Calculated properties

With r2SCAN, we obtain for a substitutional lutetium impurity at the scandium site in monoclinic ScRh4 (space group C2/m) (substitution level 1/6) a D(E) averaged from about 0.4 eV below to about 0.4 eV above EF of 0.994 states/eV per atom.
With HSE12s, we obtain for a neutral indium vacancy defect (next to 3 Ag, 3 Au and 6 In) in trigonal Au3Ag7In2 (space group P3m1) (48 atoms/cell) a D(E) averaged from about 0.4 eV below to about 0.4 eV above EF of 0.251 states/eV per atom.
With SG4, we obtain for a substitutional germanium impurity at the arsenic site (3-fold site) in hexagonal MoNiAs (space group P-62m) (substitution level 1/9) a D(E) averaged from about 0.4 eV below to about 0.4 eV above EF of 0.713 states/eV per atom.
With HSE06, we obtain for trigonal CoAuSn2 (space group P-3m1) a D(E) averaged from about 0.4 eV below to about 0.4 eV above EF of 0.391 states/eV per atom, a Hill-averaged shear modulus GH of 46.30 GPa, a Hill-averaged Young's modulus of 122.6 GPa, an elastic stiffness coefficient c11 of 168.5 GPa, an elastic stiffness coefficient c12 of 95.05 GPa and an elastic stiffness coefficient c13 of 73.40 GPa.
With PBEsol, we obtain for a neutral iron vacancy defect (site 2 of 2) in trigonal Sr2LaFe3O9 (space group P-3m1) (45 atoms/cell) a D(E) averaged from about 0.4 eV below to about 0.4 eV above EF of 0.256 states/eV per atom, a spin polarization around the Fermi energy of -48.49 %, a net spin magnetisation per cell of 25.54 μB and a largest atomic spin magnetic moment of 2.924 μB.
With AM05, we obtain for orthorhombic MgCu2O3 (space group Pmmn) a D(E) averaged from about 0.4 eV below to about 0.4 eV above EF of 0.359 states/eV per atom.
With r2SCAN+rVV10, we obtain for a neutral W-on-Mo antisite in W2MoAl3N6 (space group P3m1) (48-atom cell) (remark: doubtful: the cells may differ in a second way, such as a distortion that only some of them made, so their differences needn't come from the stated change) a D(E) averaged from about 0.4 eV below to about 0.4 eV above EF of 0.293 states/eV per atom, a net spin magnetisation per cell of 0.000 μB and a largest atomic spin magnetic moment of 0.000 μB.
Calculations on monoclinic LiRuPb2O6 (space group P21/c) with HSE06 yield a D(E) averaged from about 0.4 eV below to about 0.4 eV above EF of 0.114 states/eV per atom, a spin polarization around the Fermi energy of -41.12 % and a largest atomic spin magnetic moment of 1.469 μB.